Calculated properties

Li2 Pu1 Sc1 Se4 (space group P2/m, #10) was studied in r2SCAN shifted to the HSE06 gap, where its theoretical absorption onset relative to the band gap equals 0.31 eV, its direct absorption onset at α = 10 μm⁻¹ equals 2.32 eV, its direct optical absorption coefficient α at λ = 589 nm equals 6.6 per μm and its photovoltaic efficiency limit of a 0.5 μm film from direct optical transitions equals 24.1 %.